First-principles data

| Formula | Space group | Case | Functional | Remark | Result |
|---|---|---|---|---|---|
| Al- and H-doped o-HfO2 (Pca2₁), Al on 3.12% of cation sites and H on 1.56% of anion sites | - | stress-free, one quasi-random Hf31AlO63H cell, single domain, axis 1 the long one and 3 along the polarization as counted from fluorite | r2SCAN | not checked against measurements | piezoelectric coefficient d33 -1.9 pm/V; piezoelectric coefficient d31 -4.2 pm/V; piezoelectric coefficient d32 -1.7 pm/V; piezoelectric coefficient d15 -4.2 pm/V; piezoelectric coefficient d24 6.4 pm/V; effective piezoelectric coefficient d33,f of a clamped film along c -3.60 pm/V |
| SiO2 on (110)-oriented Si | - | Si atom (bonded to 3 O at 1.61 to 1.63 Å and 1 Si at 2.32 Å; bonded to the added O; 1.3 Å into the amorphous SiO2 from the interface) at a Si dangling bond (backed by two O and one Si) with added OH (charge 0; 1.6 Å into the amorphous SiO2 from the interface) in a stack | PBEsol ΔSCF on HSE06 geometries | atoms' shifts narrowly missed their lab check; one small model of the interface; the frozen core made Si's shifts 12% too large in test molecules; includes this model's interface dipole | ΔE_B(Si 2p) referenced to the mean E_B inside the Si without the defect 2.11 eV; Si 2p ΔBE (initial-state part, ref. mean BE inside the Si without the defect) 0.78 eV; core-hole relaxation contribution to the Si 2p photoelectron binding-energy shift, with zero at the mean line inside the defect-free silicon 1.33 eV |
| non-crystalline Ga-Zn oxide of metal composition Ga:Zn = 1:1 | - | O atom (bonded to 2 Ga and 1 Zn; 3.17 Å from the defect) at interstitial H (charge -1; as H on metal; nearest metals Zn at 1.6 Å, Ga at 2.1 Å, Ga at 2.4 Å, Zn at 3.0 Å and Zn at 3.1 Å) | LAK on r²SCAN geometries | such values missed their lab check; a learned potential made the glass; usually not the lowest form at this charge | ¹⁷O quadrupolar coupling constant C_Q 5.20 MHz |
| intermediate of the gas-phase ligand exchange Sc(N(CH3)2)3 + Al(CH3)3 → Sc(N(CH3)2)2(CH3) + Al(N(CH3)2)(CH3)2 | - | singlet, with both the old and the new bonds | ωB97M-V//ωB97X-D3(BJ) | not checked against measurements | ΔH_298 with respect to the isolated reactants -194.6 kJ/mol |
| boron nitride | - | N primary knock-on atom (PKA), hexagonal BN structure, bonded to 3 B, 192-atom cell at 0 K, at r2SCAN+rVV10's lattice, kicked along [0.16 -1 0.84 0.47], 60° from pointing at a bonded neighbour, on a line that passes 1.0 Å from the N atom 4.2 Å ahead, one trajectory after a recoil of 24.8 eV | r²SCAN molecular dynamics | - | PKA kinetic energy at t = 2.43 fs 22.07 eV; PKA kinetic energy at t = 3.66 fs 19.88 eV; PKA kinetic energy at t = 5.6 fs 16.75 eV; PKA kinetic energy at t = 7.7 fs 13.71 eV; PKA kinetic energy at t = 11.66 fs 9.22 eV; PKA kinetic energy at t = 17.53 fs 5.10 eV |
| tetragonal hafnium silicate | I4_1/amd | vanadium substituting for Hf, net spin 1 μB at charge 0 and 2 μB at charge -1 | HISS | the carrier changes its orbital on the way; from an extrapolated curve; such barriers missed their lab check, and real ones can be far lower | classical hole capture barrier at charge -1 from the configuration coordinate diagram 0.64 eV |
| amorphous Ga-Zn oxide (Ga:Zn = 1:5) | - | O atom (neighbours Ga at 1.92 Å (which has 4 O), Zn at 1.97 Å (4 O), Zn at 2.05 Å (4 O), Zn at 2.13 Å (3 O); 2.51 Å from the defect) at an O vacancy holding one H (charge -1; as H on metal; the missing O was bonded to 1 Ga and 3 Zn; nearest metals Ga at 1.6 Å, Zn at 1.8 Å, Zn at 2.1 Å, Zn at 2.7 Å and Ga at 3.2 Å) | HSE06 ΔSCF on r²SCAN geometries | not checked against measurements; a learned potential made the glass; metals trap two of the electrons, and in HSE06 such forms are almost never as stable as charge +1; without the cell's charged background, about 0.2 eV higher per unit of positive charge | XPS chemical shift ΔE_b of the O 1s level relative to its mean in the defect-free film 0.28 eV |
| InF3(01-12) | - | ligand transfer F* + CCl4 → Cl* + CFCl3, which hands Cl to a top In atom (originally bonded to 6 F), 1.17 nm² cell | r²SCAN+rVV10 | - | change in zero-point energy on adsorption, before reaction 0.02 eV; ΔZPE of reaction (separated reactants → separated products) 0.02 eV |
| alpha-alumina | - | pair made of Mg substituting for Al and F substituting for O (MgAl–FO), charge +1, spin 1/2, about C1 symmetry, nucleus: Mg with 1 F at 1.93 Å and 5 O at 1.93 to 2.22 Å, part of the defect, 2.22 Å from the atom with the most spin | HSE06 | HSE06, which gave the structure, may spread the hole too far; the isotropic part lacks core polarization | principal value of A(²⁵Mg) with the lowest magnitude 1.38 MHz; ²⁵Mg HFC principal component A_ii (middle in magnitude) 3.03 MHz; magnesium-25 hyperfine interaction along the principal axis of strongest coupling 3.04 MHz |
| diamond-cubic germanium | - | pair made of Sn at a substitutional site and S at a substitutional site (SnGe–SGe), in its lowest form at each charge | HSE06 | - | defect relaxation volume in charge state +1 at E_F = E_VBM 15.1 Å^3; relaxation volume in charge state +1 with the Fermi level at the conduction band minimum 23.2 Å^3; biaxial strain coefficient of the formation energy ((001) plane, tensile strain positive) in charge state +1, Fermi energy at the valence-band maximum -89 meV/%; rate of change of the formation energy with uniaxial-stress tensile strain along [110], q = +1, Fermi energy at the valence band edge, lowest value over orientations -56 meV/%; maximum strain derivative of the defect formation energy over orientations, uniaxial tension along [110], charge state +1, Fermi level at the VBM -30 meV/% |
| an N vacancy near the interface of Al2O3 on Al0.25Ga0.75N(0001) | - | 1.5 Å into the Al0.25Ga0.75N from interface 1, the Ga face, (0001), of Al0.25Ga0.75N against Al2O3 | TASK | one site in one model; shallow levels aren't counted; the defect moves or rebonds away from this site; a lower state of another sort isn't counted | lowest-energy charge state with the Fermi level at the Al0.25Ga0.75N valence band edge 3 e; stable charge state for the Fermi level at the Al0.25Ga0.75N conduction band minimum -1 e |
| H-terminated Si(111) (one H per surface Si atom) | - | etch step (*Si)3SiBr + HCl(g) → (*Si)2SiBrCl + *SiH (HCl breaking the Si-Si back bond), 1.15 nm² cell | RPBE//r²SCAN+rVV10 | not checked against measurements; other bonds change too; the product probably lies well above its usual form | product energy relative to the separated reactants 1.87 eV |
| rhombohedral lanthanum aluminate | R-3c | pair made of a vacant Al site and Si substituting for Al (VAl–SiAl), charge -2, C1 symmetry, local vibrational mode: the only one | r2SCAN | its lab check passed, but had no case like this; may lie within the host's longitudinal optical band | harmonic vibrational frequency shift on substituting ³⁰Si for the defect's ²⁸Si -3.2 cm-1 |
| splitting of the silicon–hydrogen bond of Si(OSiH3)(SiH3)2–H (a cluster mimicking the native oxide film on silicon) by NH2O⁻ in water | - | 3 further explicit waters, etchant at 1 mol/L, associative path | PBE0-D3(BJ)/SMD//B3LYP-D4 | this method missed its lab check | free energy of activation ΔG_act (25 °C, max. rise from reactants or any prior minimum) 62.5 kJ/mol; log10 of the per-bond transition state theory rate in s⁻¹ at 25 °C in 1 M etchant 1.8 |
| gas-phase dissociation CoCp(CO)(NMe3)⁺ → CoCp(CO) + NMe3⁺ | - | - | ωB97M-V//ωB97X-D3(BJ) | not checked against measurements | energy of dissociation at 0 K 2.72 eV |
| acetic acid adsorbed on α-cristobalite SiO2(101) with 4.9 Cl per nm² | - | coverage 0.61 per nm², intact | r²SCAN+rVV10 | - | Bader charge on the adsorbate (net, positive for electron loss) -0.01 e; change in vacuum level on adsorption -0.23 eV |
| F-43m CdTe host with lithium incorporated at 6.25% of the cadmium lattice positions (9.0×10²⁰ cm⁻³) | - | periodic array of neutral dopants, at the undoped r2SCAN+rVV10 lattice, no spin-orbit coupling | TASK on r²SCAN geometries | the same calculation in HSE06 missed its lab check | computed ΔE_g (undoped host, same hole density, jellium background) 0.033 eV; blue shift of the absorption edge of the undoped host at the same hole concentration in jellium 0.393 eV; hole effective mass from the plasma frequency (undoped host in jellium, same p) 0.646 m_e; unscreened plasma energy E_p of the host crystal with the same hole density compensated by jellium instead of dopant ions 1.39 eV |
| amorphous-phase ZnSnO3 | - | reaction Zn-O + H2O → Zn-OH + H-O of one molecule with one Zn-O bond, at one 1.98 Å bond picked for a low product, with the attacked Zn bonded to 5 O, and the leaving O to 2 Zn and 2 Sn at angles of 94°, 102° and 108° to the bond, in the product | r²SCAN+rVV10 | a learned potential made the glass; other bonds change too; the attacked bond doesn't fully break | attacked-Zn Bader charge 1.34 e; Bader charge on the leaving O atom -1.33 e; Bader effective charge of the O atom originating from the molecule -1.30 e; net atomic charge of the transferred H from Bader analysis 0.64 e |
| SiBr2I2 adsorbed on the (110) facet of tetragonal-phase MoSi2 terminated by molybdenum and silicon | - | - | rev-vdW-DF2 | this method missed its lab check | energy of adsorption (negative = exothermic) -2.98 eV; energy of formation from HBr(g), SiH4(g), HI(g) and H2(g) -5.80 eV |
| an SnS-type monolayer of PbSnSSe (Sn and S above, Pb and Se below) | - | relaxed from a polar start | HSE06 on r²SCAN+rVV10 geometries | not checked against measurements; another form is lower than the polar one | minus the ionization energy referenced to the upper vacuum level, with the VBM 0.80 of the way from Γ toward X -5.176 eV |
| clean Mo(110) | - | one impact of a neutral 75 eV Ar atom, incident along the normal, aimed at a point 0.1 Å from the middle of the widest gap between the top atoms, on a line that passes 1.56 Å from Mo at the top and 1.72 Å from Mo at the top, slab at 0 K, at the moment of the greatest force on the projectile | r²SCAN molecular dynamics | one trajectory, not a mean | force on the incident particle 138.6 eV/Å; instantaneous distance of the projectile from the nearest molybdenum atom 1.31 angstrom; projectile depth below the topmost host atom (negative if above) 1.05 angstrom; kinetic energy E_kin of the bombarding particle 11.26 eV |
| HfZrO4 | Pc | La on Zr's site, net spin 2 μB at charge +1 and 1 μB at charge 0 | r2SCAN | the same atoms are lower as another defect; one charge would lose its carrier to a band; the host itself traps this carrier about as well; this method missed its lab check | transition level ε(1+/0) measured from the VBM -0.05 eV; transition level ε(1+/0) measured down from the CBM 4.52 eV |
| reaction Si2H6* → 2 SiH3* on Si-terminated tetragonal WSi2(112) precovered with 14.5 Si per nm² | - | 1.24 nm² cell | RPBE//rev-vdW-DF2 | the surface itself rearranges; the layer rearranges into a lower form than its reference; the search may have missed a lower arrangement of the layer | activation energy of the reverse reaction from the separately adsorbed products 2.82 eV |
| adsorbed HCOOH on Ru(0001) (cyclopentadienyl precoverage 1.3 nm⁻²) | - | 1.59 nm² cell | optB88-vdW//rev-vdW-DF2 | the same calculation in rev-vdW-DF2 missed its lab check on clean surfaces | energy of adsorption (negative = exothermic) -0.87 eV |